DFT results

optB88-vdW//r2SCAN+rVV10 gives the reaction BuSH → SBu* + H* (by S-H scission, opening one of the surface's Si-Si bonds; BuSH = butanethiol) on H-passivated Si(100)-2×1 with each dimer atom bonded to one H (1.18 nm² cell) (remark: r2SCAN+rVV10 missed its lab check on barriers) a barrier height measured from the adsorbed state of 1.34 eV and an E<sub>TS</sub> relative to the separated reactants of 0.83 eV.

HSE06-D3(BJ)//r2SCAN+rVV10 gives the etch step (*O)3Si(OH) + HF(g) + H2O(g) → (*O)2SiF(OH) + *OH + H2O(g) (HF breaking the Si-O back bond, with H2O as the proton's relay) on amorphous SiO<sub>2</sub> surface bearing 4.1 OH per square nanometre (at a site where one Si atom starts bonded to O at 1.59, O at 1.61, O at 1.64, O at 1.65 Å, 1.45 nm² cell) (remark: r2SCAN+rVV10 missed its lab check on barriers; one patch of a glass that a learned potential made; one site of one small amorphous model; the surface is metastable, as it has a lower form) a barrier height measured from the adsorbed state of 1.12 eV, a transition state energy with respect to the separated reactants of -0.23 eV and a transition-state energy relative to the adsorbed products of 1.54 eV.

r2SCAN+rVV10 predicts that the reaction C4H12NSi* + H2 → C4H13NSi + H* at a full inhibitor layer of bis(dimethylamino)dimethylsilane (bound by SiMe2(NMe2)2 + H* → SiC4H12N* + C2H7N; 2.0 per nm²) on β-Si<sub>3</sub>N<sub>4</sub>(0001) surface with OH and NH densities of 6.0 and 6.0 nm⁻², respectively (1.50 nm² cell) (remark: this method missed its lab check on layers' densities and losses; the slab has a lower form) has a barrier height measured from the adsorbed state of 2.57 eV, an E<sub>TS</sub> relative to the separated reactants of 2.55 eV, an energy change of reaction from isolated reactants to adsorbed products of 1.12 eV, an overall reaction energy, separated reactants to separated products of 1.66 eV and an energy required to desorb the gaseous product of 0.54 eV.

r2SCAN+rVV10 predicts that the reaction GeH4(g) → GeH3* + H* (dissociative adsorption) at neighbouring atoms of two dimers in one row (bare Ge and bare Ge) on clean Si(001)-2×1 (2.36 nm² cell) (remark: this method missed its lab check on barriers; a state with two lone dangling bonds may have a lower, spin-polarized form) has a ΔE‡ (from the adsorbed state) of 0.55 eV, an E<sub>TS</sub> relative to separated reactants of 0.17 eV, a ΔE‡_rev of 1.83 eV and an overall reaction barrier, maximum energy rise from any state to a subsequent state of 0.55 eV.